First-principles data

amorphous InGaZnO4 of low density (5.24 g/cm³), In atom (bonded to 5 O; 3.74 Å from the defect) at an O vacancy (charge 0; the missing O was bonded to 2 Ga and 1 Zn; nearest metals Ga at 1.6 Å, Ga at 1.7 Å, Zn at 2.6 Å, Ga at 3.3 Å and Zn at 3.5 Å) by r2SCAN (remark: not checked against measurements; a learned potential made the glass; with the core hole its sign may differ) => In 1s binding energy shift without final-state effects, relative to the In average in the defect-free film 0.22 eV, defect-induced initial-state shift in the In 1s binding energy of the same atom -0.09 eV